DFT results

[r2SCAN+D3(BJ)] In7GaSe4S4 (P3m1, no. 156), -3% biaxial strain in the (0001) plane: strain normal to the (0001) plane = 1.899 %
[r2SCAN] ZnPbTi4N2 (P-6m2, no. 187), +1.6% biaxial strain in the (0001) plane: strain normal to the (0001) plane = -1.078 %
[r2SCAN] TiIrCuAl5 (P3m1), +1% biaxial strain in the (0001) plane: strain normal to the (0001) plane = -1.076 %
[PBEsol] TiRhCoGe (R3m, no. 160), -1.6% biaxial strain in the (0001) plane: strain normal to the (0001) plane = 1.475 %
[r2SCAN] α-NiS, -1.5% biaxial strain in the (0001) plane: strain normal to the (0001) plane = 1.519 %
[r2SCAN] rhombohedral UCdO4, +1.5% biaxial strain in the (0001) plane: strain normal to the (0001) plane = -1.970 %
[PBEsol] InAlS3 (R3c, no. 161), +2% biaxial strain in the (0001) plane: strain normal to the (0001) plane = -1.485 %
[r2SCAN] Hf2Ti2NbN5 (R-3m), -1.2% biaxial strain in the (0001) plane: strain normal to the (0001) plane = 0.948 %
[r2SCAN] TiV2CrC4 (R3m, no. 160), +0.75% biaxial strain in the (0001) plane: strain normal to the (0001) plane = -0.461 %
[r2SCAN] TaSiC2 (P3m1, no. 156), +0.8% biaxial strain in the (0001) plane: strain normal to the (0001) plane = -0.538 %
[r2SCAN+D3(BJ)] TiSnTaS6 (R3, no. 146), +0.8% biaxial strain in the (0001) plane: strain normal to the (0001) plane = -0.433 %
[r2SCAN] Cd2Zn5Te7 (R3m, no. 160), -0.5% biaxial strain in the (0001) plane: strain normal to the (0001) plane = 0.323 %